DFT results

Compound, System, Theory, Remark, "log10 of the attempt frequency in s⁻¹ at 25 °C, including the zero-point energy factor", "log₁₀ of the elementary-step rate constant in s⁻¹ once the molecule has reached the bond, at 400 °C", "log10 of the rate in s⁻¹, normalized per bond, at the equilibrium gas loading for 1 bar and 400 °C", "log10 of the attempt frequency in s⁻¹ at 400 °C, including the zero-point energy factor", "log₁₀ of the elementary-step rate constant in s⁻¹ once the molecule has reached the bond, at 900 °C", "log10 of the rate in s⁻¹, normalized per bond, at the equilibrium gas loading for 1 bar and 900 °C"
amorphous GeSe2, "reaction Se-Se + H2 → Se-H + H-Se of one molecule with one Se-Se bond, at one 2.34 Å bond picked as typical, with the attacked Se bonded to 1 Se and 1 Ge, and the leaving Se to 1 Se and 1 Ge at an angle of 102° to the bond", transition-state theory on r²SCAN+rVV10, not checked against measurements; a learned potential made the glass; other bonds change too; no tunnelling or back reaction, 13.0, -1.1, -8.0, 12.6, 4.6, -1.6
hydrogenated a-SiC containing 42 atom % H (Si₄₀C₄₄H₆₀ supercell), "reaction Si-C + H2S → Si-SH + H-C of one molecule with one Si-C bond, for one 1.9 Å bond chosen for a low-energy transition state, attacked Si bonded to 4 C, leaving C bonded to 4 Si at 86°, 121° and 122° to that bond", transition-state theory on r²SCAN+rVV10, "not checked against measurements; the glass is a bond-switching model; rough, as the saddle's unstable mode wasn't resolved; no tunnelling or back reaction", 12.2, 4.3, -6.1, 12.1, 7.6, -1.4